Computed values

compound  space group  system  theory  remark  result
methylated amorphous SiO₂ with 2.8 × 10¹⁴ Si-CH₃/cm² and 1.4 × 10¹⁴ OH/cm² (SiOCH model)  -  reaction triazole → C2H2N3* + H* (by N-H scission, opening one of the surface's Si-O bonds; triazole = 1,2,4-triazole), A = 1.45 nm² per cell  rev-vdW-DF2//r2SCAN+rVV10  not checked against measurements; one patch of a glass that a learned potential made; the slab may have a lower form  ΔE_rxn (separated reactants → adsorbed products) 0.44 eV
second transition state in the aqueous cleavage of the W-O bond of WO2(OH)-OWO2OH (a cluster model of WO3) by HF2⁻ with NH4⁺  -  3 further explicit waters, etchant at 1 mol/L, its parts already together, a path on which the metal first binds the new group; at this point: W-F forms and H transfer  B3LYP-D4/C-PCM  -  interatomic distance r(W-O) for the bond to the departing group 1.910 Å; magnitude of the imaginary wavenumber 100 cm-1; tungsten–fluorine separation along the forming bond 3.337 Å; ∠(incoming group···central atom–leaving group) 87 °
(0001) face of ruthenium with 25% of its hcp hollows filled by oxygen in a 2×2 superstructure  -  O atom (bonded to Ru) of intact adsorbed RuO4, adsorption density 0.99 nm⁻²  r2SCAN ΔSCF on r2SCAN+rVV10 geometries  its lab check passed, but had no case like this; partly dissociated, with a bond stretched by over 18%; at best metastable, as a reacted form is lower  O 1s core-electron binding energy (CEBE) from E_F on a scale anchored to one measured line 529.64 eV
amorphous InGaZnO₄ cooled from the melt at 270 K/ps  -  O atom (bonded to 1 In, 2 Ga and 1 Zn; 3.51 Å from the defect) at interstitial H (charge +1; as a hydroxyl; nearest metals Zn at 2.4 Å, Zn at 2.5 Å, Zn at 2.6 Å, Ga at 2.6 Å and In at 2.6 Å)  r²SCAN  not checked against measurements; a learned potential made the glass; without the cell's charged background, about 0.2 eV higher per unit of positive charge; with the core hole its sign may differ  initial-state contribution to the O 1s binding energy shift from the average over O atoms in the defect-free film 0.43 eV; O 1s binding energy shift in the initial-state approximation, relative to the same atom without the defect 0.10 eV
hydrogenated amorphous silicon nitride (SiN:H) with 20% H (modelled as Si44N62H26)  -  reaction Si-H + HF → Si-F + H2 of one molecule with one Si-H bond, at one 1.48 Å bond picked for a low transition state, with the attacked Si bonded to H at 1.48, N at 1.69, N at 1.72 and N at 1.78 Å, and the leaving H to 1 Si  r2SCAN on r2SCAN+rVV10 geometries  barely checked against measurements; the glass is a bond-switching model; other bonds change too; probably about 0.2 eV too low, to judge by coupled cluster on molecules  ΔE‡ (relative to the separated gas molecule and glass) 0.57 eV; transition-state energy above the molecule's lowest state beside the bond 1.30 eV
indium monophosphide  -  Fe incorporated on the In sublattice  r2SCAN+rVV10 with HSE06 band edges  this method missed its lab check  maximum stable charge state 0.00 e; lowest thermodynamically stable charge state -1 e
polar o-ZrO₂ with 3.12% of the cations replaced by Mg and 1.56% of the O sites left vacant as compensation  -  (001) epitaxial film, biaxial strain of 0%, alloy modelled by one Zr₃₁MgO₆₃ SQS, spatially uniform switching via a tetragonal structure  GGA-PBEsol  the same calculation in r2SCAN+rVV10 missed its lab check; real films switch at far lower fields  homogeneous-switching coercive field from the path's steepest slope, forward 8.6 MV/cm; intrinsic switching field from the maximum slope of the energy path, backward 7.0 MV/cm
4H-carborundum  P6₃mc, no. 186  F interstitial paired with the F interstitial, 4H polytype, charge -1, spin 1/2, about Cs symmetry, nucleus: Si with 4 C at 1.85 to 1.89 Å, 4.41 Å from the atom with the most spin  HSE  this charge is never the stable one; the isotropic part lacks core polarization  ²⁹Si isotropic hf coupling (A_xx + A_yy + A_zz)/3 -7.93 MHz; ²⁹Si anisotropic hyperfine parameter b (with A∥ = a + 2b) -1.13 MHz
fcc Rh(100) with a flat, clean surface  -  primitive surface cell  PBEsol + Boltzmann transport  the same calculation in r2SCAN missed its lab check  complement of the specularity parameter, 1 - p (0 for specular scattering) 0.399; slope of film resistivity versus inverse thickness per surface, thick-film limit 2.67 μΩ cm nm; 1 - p, unrelaxed (0 for a specular surface) 0.407; resistivity size-effect coefficient per surface, Δρ × t, thick-film limit, diffuse limit (p = 0) 6.70 μΩ cm nm
alpha-aluminum(III) oxide  R3̄c, no. 167  N incorporated on the O sublattice paired with C incorporated on the Al sublattice, minimum-energy configuration at every charge state  HSE  not checked against measurements  lowest principal elastic dipole moment at charge 0 (positive sign: defect expands the lattice) -4.6 eV; median of the three elastic dipole tensor eigenvalues for the defect with charge 0 (positive when the crystal tends to expand) -1.8 eV; largest principal value of the elastic dipole tensor in charge state 0 (positive for lattice expansion) 10.0 eV
wurtzite AlN doped with 25% Sc on the cation sites, with the dopants aligned in continuous columns along the c axis  -  stress-free conditions, Al₃₆Sc₁₂N₄₈ computational cell, concerted polarization reversal of the whole cell via the layered hexagonal geometry  LDA  -  P_s = ΔP/2 along the c axis 116.5 μC cm⁻²
reaction of RhCl(CO)₂ with N₂H₄ to form Rh(NH₂NH)(CO)₂ and HCl in the gas phase  -  -  transition-state theory with Eckart tunneling on PW6B95-D3(BJ)//ωB97X-D3(BJ)  the same calculation in ωB97M-V missed its lab check on rates; overstated, as the saddle lies below the reactants; the pair may be trapped as a complex  common logarithm of the high-pressure limiting rate coefficient in cm³ molecule⁻¹ s⁻¹ at 100 °C -10.1; common logarithm of the high-pressure limiting rate coefficient in cm³ molecule⁻¹ s⁻¹ at 200 °C -10.6; common logarithm of the high-pressure limiting rate coefficient in cm³ molecule⁻¹ s⁻¹ at 300 °C -11.3; common logarithm of the high-pressure limiting rate coefficient in cm³ molecule⁻¹ s⁻¹ at 400 °C -11.9
bare Mo(110)  -  one impact of a neutral 5 eV H atom, incident along the normal, aimed at a point 0.1 Å from the highest Mo atom, on a line that passes 0.10 Å from Mo at the top and 1.47 Å from Mo 2.1 Å below the top, slab at 0 K, depths below the host's highest atom, negative above it  r2SCAN molecular dynamics  one trajectory, not a mean; leaves out the loss to the electrons, which may be larger  E_kin,proj(t = 10.5 fs) 5.95 eV
intermediate in the aqueous cleavage of the Si-O bond of Si(OH)3-OGa(OH)2(H2O) (a cluster model of a silicate of Ga) by H3PO4  -  3 further explicit waters, etchant at 1 mol/L, associative path; at this point: adduct  ωB97M-V/SMD//B3LYP-D4  -  Wiberg bond index of the Si–O bond to the leaving group 0.39; IAO-derived charge of the silicon center 1.89 e; IAO-derived partial atomic charge on the O being displaced -0.81 e
gas-phase ion-pair dissociation e⁻ + WCl₅(SH) → WCl₄(SH)⁺ (rearranged) + Cl⁻ + e⁻  -  -  B2GP-PLYP-D3(BJ)//ωB97X-D3(BJ)  not checked against measurements  thermochemical onset at 0 K 6.22 eV
gas-phase negative ion formation via e⁻ + SnH₂F₂ → SnHF₂⁻ + H  -  -  CCSD(T)//ωB97X-D3(BJ)  not checked against measurements  thermochemical onset at 0 K 0.11 eV